[optB88-vdW//rev-vdW-DF2] the reaction Rh(C2H4)2(Cp)* → Rh(C2H4)(Cp)* + C2H4* on Rh(100) (remark: the same calculation in rev-vdW-DF2 missed its lab check; an earlier saddle may be higher): energy of the transition state relative to the gas-phase reactant = -3.22 eV
[rev-vdW-DF2] CH3CH2I* dissociation to C2H5* + I* on I/Ru(0001) with an initial coverage of 4.9 I atoms/nm², lateral cell area: 1.02 nm² (remark: this method missed its lab check on clean surfaces' barriers; any barrier to entering the layer is left out; further bonds break past the saddle): energy of the transition state relative to the gas-phase reactant = -0.46 eV